Simulation summary

At the r2SCANh level, ordered PbS0.25Se0.5Te0.25 (R3m) shows a calculated band-gap energy of 1.10 eV.

At the GW (G0W0 from r2SCAN) level, Cd2HgZnS4 (R3m) (+2% uniaxial strain along [1-100]) shows a calculated band-gap energy of 1.43 eV.

According to evGW0@r2SCAN, Cs2La2SSe3 (P3m1) has a calculated band-gap energy of 3.55 eV.

According to r2SCAN+rVV10, montroydite (mercuric oxide) has a calculated band-gap energy of 1.61 eV. In the lab, it shows a band gap of 1.9 eV (montroydite).